DFT results

Lu₂GaAlO₆ in #146 by HSEsol => calculated band gap 5.74 eV
Fe2OSe in Cmmm, +2% biaxial strain in the (001) plane by r2SCAN meta-GGA => calculated band gap 0.00 eV
3C-SiC, [001], [110] shear strain component = +3% by HSE06@PBE => calculated band gap 2.12 eV [expt.: unstrained SiC (β (cubic, diamond-type), F-43m): band gap = 2.2 eV]
Pt₂Al in #164, cell parameters taken from Ni₂Al by r2SCAN meta-GGA => calculated band gap 0.00 eV
β-FeB, +2.4% (001) biaxial strain, out-of-plane dimension fixed by DFT (PBE) => calculated band gap 0.00 eV [expt.: unstrained FeB (Pnma): band gap = 0 eV (a metal, no gap)]
Rb₂CuSbCl₆ in #164 by HSE06+D3(BJ) => calculated band gap 3.48 eV
Pb₃SnTi₂O₉ in #25 by LDA+U => calculated band gap 1.91 eV
SnZrGe₂ in #115 by DFT (PBEsol) => calculated band gap 0.00 eV